{"compound": "displacement of 2 H2O from [Ba(H2O)9]²⁺(aq) by HPO4²⁻(aq) to form [Ba(HPO4)(H2O)7](aq)", "system": "ligand, in any protonation state: phosphate", "method": "ωB97M-V/SMD//B3LYP-D4 with no outer waters", "remark": "this method missed its lab check; the method's mean absolute error on like measurements is 9.3 log units", "log10 of the binding constant at 25 °C": 8.1, "standard Gibbs energy of reaction at 25 °C [kJ/mol]": -46.0}
{"compound": "the aqueous equilibrium [Au(C3H4N2)(H2O)]⁺ + C3H4N2 ⇌ [Au(C3H4N2)2]⁺ + H2O", "system": "ligand, in any protonation state: pyrazole", "method": "LC-ωPBE-D3(BJ)/SMD//B3LYP-D4 with no outer waters", "remark": "the same calculation in ωB97M-V/SMD missed its lab check; the method's mean absolute error on like measurements is 10.4 log units", "log10 of the binding constant at 25 °C": 10.0}
{"compound": "aqueous conversion of [Au(C2H3N3)(H2O)]⁺ and C2H3N3 into [Au(C2H3N3)2]⁺ and H2O", "system": "ligand, in any protonation state: 1,2,4-triazole", "method": "ωB97M-V/C-PCM//B3LYP-D4 with no outer waters", "remark": "the same calculation in ωB97M-V/SMD missed its lab check", "log10 of the binding constant at 25 °C": 9.9}
{"compound": "[Ir(H2O)6]3+ + C2H7NO = [Ir(C2H7NO)(H2O)4]3+ + 2 H2O (aqueous)", "system": "ligand, in any protonation state: ethanolamine", "method": "DLPNO-CCSD(T)/CBS//B3LYP-D4 plus ωB97M-V/SMD solvation with no outer waters", "remark": "the same calculation in ωB97M-V/SMD missed its lab check; the method's mean absolute error on like measurements is 9.5 log units", "log10 of the binding constant at 25 °C": 20.7}